titanium nickel silicide (TiNiSi4) (space group P4/mmm) by DFT-r2SCAN => ρ(300 K) 16 μΩ-cm
intermetallic CoGaSn (space group F-43m) by DFT-r2SCAN => C44 44.71 GPa, VRH Poisson's ratio 0.332, longitudinal wave speed cL in a polycrystal 4.724 km/s, isotropic aggregate VS 2.368 km/s, Debye temperature from elastic wave velocities 307.9 K